First-principles data

Task: estimate the ωB97X-D3(BJ) result for the encounter complex in the gas-phase protolytic reaction of Rh(CH<sub>3</sub>O)<sub>2</sub>Cl with CH<sub>3</sub>OH yielding Rh(CH<sub>3</sub>O)<sub>3</sub> and HCl (singlet).
Answer: Rh-Cl distance (bond that the reaction breaks) 2.23 Å, Rh-Cl Mayer bond order (bond that the reaction breaks) 0.92, H-O distance (bond that the reaction breaks) 0.97 Å, H-O Mayer bond order (bond that the reaction breaks) 0.92, Rh-O distance (bond that the reaction forms) 2.17 Å and Rh-O Mayer bond order (bond that the reaction forms) 0.33